Computed values

PBEsol gives a Cl dopant on a Se site (next to 1 Sn and 2 W) in a sheet of S4Se2SnW2 (25% Cl doping) (remark: doubtful) a work function of 5.11 eV.
LDA predicts that a two-dimensional structure of BrPoSb [P3m1, no. 156] (layer count 1) has an energy of formation of -0.38 eV/atom.
r2SCAN+rVV10 gives Mn substituting for Mo (next to 8 Mo) in NbMo3 [Fm-3m] (8.33% Mn) (remark: doubtful) a density of states within about 0.4 eV of the Fermi level of 0.495 states/eV per atom.
TM predicts that a neutral Ca-on-Pt antisite in Ca2Pt3Cu [R-3m] (24-atom cell) has a density of states within about 0.4 eV of the Fermi level of 0.433 states/eV per atom.
r2SCAN gives a (110)-oriented slab of MgPd2Sc3 (thickness ≈ 12 Å, Li substituted for the outermost Mg) a density of states within about 0.2 eV of the Fermi level of 0.832 states/eV per atom.
rVV10 gives In3Ga5Se4S4 [P1] a lattice constant a of 3.853 Å, a lattice constant b of 6.699 Å and a lattice constant c of 16.50 Å.
r2SCAN+rVV10 predicts that a neutral missing Ag atom in AgNi2Te3 [P-3m1, no. 164] (36-atom supercell, referenced to the pure elements) has a defect formation energy of 0.44 eV.
HSE06 gives a neutral F interstitial defect in HIOPb [C2/m, no. 12] (32-atom host supercell) (remark: doubtful: the cell, or its vacuum, may be too small for this result) a calculated widest gap near the Fermi level of 1.637 eV.
LDA predicts that AlNiTi2(100) [I4/mmm, no. 139] (film thickness 4.1 Å) (remark: doubtful: it includes the strain energy of another functional's geometry) has a surface energy of 2.05 J/m2.
PBEsol gives BaPt(11-20) [P63/mmc, no. 194] (film thickness 12.5 Å) a surface energy of 0.74 J/m2.
PBEsol gives a neutral missing Co atom in AuCoIn3 [P3m1, no. 156] (30-atom supercell, referenced to the pure elements) a defect formation energy of 0.08 eV.
SCAN+rVV10 gives Na2PdSe2(100) [Cmc21, no. 36] (film thickness 7.4 Å) an ionization energy of 3.87 eV.
PBEsol predicts that an In dopant on a Nb site in CuAu-type IrNb (1 in every 16 substituted) has a density of states within about 0.4 eV of the Fermi level of 0.782 states/eV per atom.
PBEsol gives Y2Pt6P [R-3m] a volume of 17.1 Å³/atom.
GAM predicts that IrMgTaZn [F-43m, no. 216] (remark: doubtful: it includes the strain energy of another functional's geometry) has an energy of formation of -0.12 eV/atom.
MACE-MPA-0 (machine-learned potential) gives AcO6ScTe [P312, no. 149] a shear modulus (Hill average) of 52.13 GPa, a Young's modulus (Hill average) of 136.2 GPa, an elastic constant C11 of 214.9 GPa, an elastic constant C12 of 99.29 GPa, an elastic constant C13 of 73.79 GPa and an elastic constant C33 of 154.7 GPa.